DFT results

Calculations on BaGeF₆ (#166) with r2SCANh yield a theoretical electronic band gap of 8.11 eV.